Computed values

| crystal | symmetry | case | theory | result |
|---|---|---|---|---|
| magnesium cyanamide | R-3m | under uniaxial strain of -1% in the [0001] direction | DFT-LDA | E(ε) − E(0) 1.266 meV/atom; uniaxial tensile stress (negative in compression) -3.672 GPa |
| Ba2Sr2P2O | I4/mmm | ε_biax = +1% in the (001) plane | GGA-PBEsol | E(ε) − E(0) 2.009 meV/atom; mean in-plane normal stress in the tension-positive convention 1.146 GPa |
| W3MoS2Se6 | P3m1 | +1.5% biaxial strain in the (0001) plane | r2SCAN+D3(BJ) | E(ε) − E(0) 6.887 meV/atom; mean in-plane normal stress in the tension-positive convention 3.624 GPa |
| Cs2Cu2Cl2IBr | Amm2 | under uniaxial strain of +4.5% in the [001] direction, other dimensions fixed | optPBE-vdW | E(ε) − E(0) 4.627 meV/atom; uniaxial tensile stress (negative in compression) 1.054 GPa |
| ScAgSe2 | R3m | +3% uniaxial strain along [0001], other dimensions held | MS-B86bl | E(ε) − E(0) 7.134 meV/atom; uniaxial tensile stress (negative in compression) 3.223 GPa |
| Sr2CuInO3S | P4/nmm | +0.8% biaxial strain in the (001) plane | GGA-PBEsol | E(ε) − E(0) 1.119 meV/atom; mean in-plane normal stress in the tension-positive convention 1.396 GPa |
| thortveitite-type scandium pyrogermanate | - | ε_biax = +0.75% in the (100) plane | MS1 | E(ε) − E(0) 0.659 meV/atom; mean in-plane normal stress in the tension-positive convention 1.815 GPa |
| β-gallium(III) selenide | Cc | +4.5% (010) biaxial strain, out-of-plane dimension fixed | PET-OMat-S (machine-learned potential) | E(ε) − E(0) 22.89 meV/atom; mean in-plane normal stress in the tension-positive convention 2.743 GPa |
| AgHg2InSe4 | I-42m | -1% biaxial strain in the (001) plane | GGA-PBEsol | E(ε) − E(0) 0.696 meV/atom; mean in-plane normal stress in the tension-positive convention -0.381 GPa |
| B1 magnesium oxide | - | under uniaxial strain of +0.75% in the [111] direction | WC | E(ε) − E(0) 0.533 meV/atom; uniaxial tensile stress (negative in compression) 2.478 GPa |
| antifluorite magnesium silicide | - | ε_biax = +3% in the (110) plane | SevenNet-0+D3(BJ) (machine-learned potential) | E(ε) − E(0) 10.78 meV/atom; mean in-plane normal stress in the tension-positive convention 2.640 GPa |
| Li5HF4 | R-3m | +3% (0001) biaxial strain, out-of-plane dimension fixed | r2SCAN+rVV10 | E(ε) − E(0) 7.495 meV/atom; mean in-plane normal stress in the tension-positive convention 4.750 GPa |
| GST124 | R3m | ε_biax = -2% in the (0001) plane | rev-vdW-DF2 | E(ε) − E(0) 6.097 meV/atom; mean in-plane normal stress in the tension-positive convention -1.553 GPa |
| Rb2TeO2F4 | I4/m | under uniaxial strain of -1.6% in the [001] direction | r²SCAN | E(ε) − E(0) 0.216 meV/atom; uniaxial tensile stress (negative in compression) -0.219 GPa |
| GaAlN2 | Pmn21 | -4.5% biaxial strain in the (001) plane, other dimensions held | GGA-PBEsol | E(ε) − E(0) 77.12 meV/atom; mean in-plane normal stress in the tension-positive convention -26.93 GPa |
| MgTiIrAl | F-43m | +2.4% (001) biaxial strain, out-of-plane dimension fixed | MACE-MPA-0 (machine-learned potential) | E(ε) − E(0) 17.81 meV/atom; mean in-plane normal stress in the tension-positive convention 7.305 GPa |
| TiSi4C5 | I-4 | ε_biax = +2.4% in the (001) plane | revTPSS | E(ε) − E(0) 11.27 meV/atom; mean in-plane normal stress in the tension-positive convention 6.934 GPa |
| fcc iridium | Fm-3m | under uniaxial strain of -0.8% in the [110] direction | GFN1-xTB (tight binding) | E(ε) − E(0) 0.783 meV/atom; uniaxial tensile stress (negative in compression) -2.485 GPa |
| SbS2 | C2/m | ε_biax = +1% in the (001) plane | DFT-LDA | E(ε) − E(0) 1.206 meV/atom; mean in-plane normal stress in the tension-positive convention 0.861 GPa |
| ordered AlAs0.5Sb0.5 | P-4m2 | ε_biax = -1.2% in the (001) plane | PET-OMAD-S (machine-learned potential) | E(ε) − E(0) 1.999 meV/atom; mean in-plane normal stress in the tension-positive convention -1.023 GPa |
| InSbS3 | Cmc21 | +2.4% uniaxial strain along [010], other dimensions held | PBEsol+D3(BJ) | E(ε) − E(0) 2.764 meV/atom; uniaxial tensile stress (negative in compression) 1.517 GPa |
| VPt | P4/mmm | +2% biaxial strain in the (001) plane, other dimensions held | PET-OMat-S (machine-learned potential) | E(ε) − E(0) 17.46 meV/atom; mean in-plane normal stress in the tension-positive convention 9.525 GPa |
| CdO | Fm-3m | -1.5% biaxial strain in the (110) plane | r²SCAN | E(ε) − E(0) 3.981 meV/atom; mean in-plane normal stress in the tension-positive convention -3.287 GPa |
| gamma-P3N5 | Imm2 | -2% uniaxial strain along [100] | GGA-PBEsol | E(ε) − E(0) 10.20 meV/atom; uniaxial tensile stress (negative in compression) -17.62 GPa |
| MgAg2SiSe4 | I-42m | +1.5% uniaxial strain along [001] | TM | E(ε) − E(0) 0.470 meV/atom; uniaxial tensile stress (negative in compression) 0.425 GPa |
| calcium peroxide | C2/c | under uniaxial strain of +3% in the [010] direction, other dimensions fixed | WC | E(ε) − E(0) 5.419 meV/atom; uniaxial tensile stress (negative in compression) 4.754 GPa |
| ordered Cd0.75Zn0.25Se | Amm2 | [010], [100] shear strain component = +3.6% | PET-OMat-S (machine-learned potential) | E(ε) − E(0) 1.245 meV/atom; shear stress τ 0.387 GPa |
| YZnPO | R-3m | [1-100], [11-20] shear strain component = +4.5% | DFT-LDA | E(ε) − E(0) 6.275 meV/atom; shear stress τ 2.867 GPa |
| In4BiSb3 | P-43m | under uniaxial strain of +2.4% in the [001] direction, other dimensions fixed | GGA-PBEsol | E(ε) − E(0) 3.359 meV/atom; uniaxial tensile stress (negative in compression) 1.286 GPa |
| EuOH | R-3m | ε_biax = -1.5% in the (0001) plane | PET-OMat-S (machine-learned potential) | E(ε) − E(0) 3.881 meV/atom; mean in-plane normal stress in the tension-positive convention -3.017 GPa |
| BaWSe4 | I41/amd | ε_biax = -2% in the (001) plane | GGA-PBEsol | E(ε) − E(0) 4.234 meV/atom; mean in-plane normal stress in the tension-positive convention -1.035 GPa |
| ordered Ge0.5Si0.5C | P-4m2 | ε_biax = +3% in the (001) plane | MACE-MPA-0 (machine-learned potential) | E(ε) − E(0) 19.77 meV/atom; mean in-plane normal stress in the tension-positive convention 8.840 GPa |